Computed values

| formula | space group | case | theory | remark | result |
|---|---|---|---|---|---|
| Eu-Bi compound Eu3Bi2 | P-3m1 | - | HSE12s | - | magnetic moment per atom 4.20 Bohr magnetons per atom |
| Nb-Ru-Cu compound Nb3Ru4Cu | I4/mmm | -3.6% (001) biaxial strain | DFT-r2SCAN | - | strain along the (001) plane normal 4.186 % |
| Zn2CdHgS3Se | Amm2 | - | DFT-r2SCAN | without LO-TO splitting | ω_max(Γ) 300 1/cm |
| K2InBr5 (potassium indium bromide) | C2 | - | DFT-PBEsol | - | ΔE_f -1.42 eV per atom |
| Nb-Mo compound NbMo | Pm-3m | - | PET-OMAD-S (machine-learned potential) | - | G_VRH 56.79 GPa; Young's modulus (Voigt–Reuss–Hill average) 155.7 GPa; elastic modulus C11 320.1 GPa; elastic modulus C12 141.9 GPa; elastic modulus C44 41.65 GPa; polycrystalline Poisson's ratio ν (Hill average) 0.371 |
| Al4PAs2Sb | R3m | at 1.5 GPa | DFT-r2SCAN | - | volume per atom 23.3 A^3/atom |
| LiNaNb2Se6 (lithium sodium niobium selenide) | Pmm2 | - | DFT-r2SCAN | - | calculated energy band gap 0.00 eV |
| ordered YIn1.5Al1.5 | Pmmm | - | DFT-r2SCAN | - | ρ 5.743 g/cm3; mean nearest-neighbor separation 3.086 Å; lattice parameter a 4.396 Å; b 4.440 Å; cell parameter along the c axis 8.936 Å; avg. NN distance at the In site (12 neighbors) 3.149 Å |